Computed values

| Compound | Space group | Functional | Incompressibility [GPa] |
|---|---|---|---|
| Ni3Pt | C2/m | r2SCAN | 210 |
| tetragonal ordered Mg<sub>0.5</sub>Zn<sub>0.5</sub>S | I-42d | r2SCAN | 68 |
| CaZnAl | Imm2 | r2SCAN | 53 |
| L12 Co<sub>3</sub>Ta | - | r2SCAN | 251 |
| MgNbZn2 | P4/mmm | r2SCAN | 98 |
| orthorhombic AuInNb<sub>4</sub> | Cmmm | r2SCAN | 164 |
| trigonal S<sub>4</sub>Te<sub>2</sub>Zr<sub>3</sub> | P3m1 | r²SCAN+rVV10 | 32 |
| triclinic AlGaMgSe<sub>2</sub>Te<sub>2</sub> | P1 | r²SCAN+rVV10 | 35 |
| tetragonal GaRu<sub>3</sub>V<sub>2</sub> | P4/mmm | r2SCAN | 249 |
| orthorhombic CrP<sub>2</sub>V | Pmc2<sub>1</sub> | r2SCAN | 104 |
| tetragonal Al<sub>2</sub>ScY | P4/mmm | r2SCAN | 73 |
| tetragonal Ru<sub>4</sub>Sc<sub>3</sub>Ti | P4/mmm | r2SCAN | 168 |
| tetragonal CoInSc<sub>2</sub> | P4/mmm | r2SCAN | 85 |
| monoclinic Cu<sub>3</sub>Mn<sub>2</sub>Pt<sub>4</sub> | C2/m | r2SCAN | 189 |
| cubic Au<sub>3</sub>Sb<sub>4</sub>Sm<sub>3</sub> | I-43d | r²SCAN+rVV10 | 89 |
| cubic BiLa<sub>7</sub> | Fm-3m | r2SCAN | 32 |
| triclinic O<sub>6</sub>SbTaTi | P-1 | r2SCAN | 120 |
| tetragonal MgPt<sub>2</sub>Y<sub>2</sub> | P4/mbm | r2SCAN | 97 |
| Zr2In9 | P-3m1 | r2SCAN | 62 |
| cubic InOTi<sub>3</sub> | Pm-3m | r2SCAN | 138 |
| rhombohedral Ir<sub>4</sub>La<sub>8</sub>Rh | R-3m | r2SCAN | 43 |
| hexagonal BiLaRh | P-62m | r2SCAN | 92 |
| monoclinic AuNbTa | P2<sub>1</sub>/m | r2SCAN | 195 |
| Na2Fe3Cl8 | R-3 | r²SCAN+U | 28 |
| tetragonal MgS<sub>4</sub>Sc<sub>3</sub> | I4/mmm | r2SCAN | 99 |
| rhombohedral ordered CdSe<sub>0.25</sub>S<sub>0.75</sub> | R3m | r²SCAN+rVV10 | 60 |
| tetragonal B<sub>2</sub>Fe<sub>2</sub>Hf | I4/mmm | r2SCAN | 231 |
| YCoSn | Pnma | r2SCAN | 78 |
| monoclinic CaCl<sub>2</sub>Co<sub>4</sub>O<sub>12</sub>Te<sub>4</sub> | C2/c | r²SCAN+U+rVV10 | 43 |
| monoclinic C<sub>12</sub>H<sub>14</sub>Br<sub>2</sub>I<sub>4</sub>N<sub>2</sub>Pb | P2<sub>1</sub>/c | r²SCAN+rVV10 | 13 |
| Ni2Co3Te3O16 | Cm | r²SCAN+U | 111 |
| tetragonal Cl<sub>4</sub>STl<sub>6</sub> | P4/mnc | r²SCAN+rVV10 | 23 |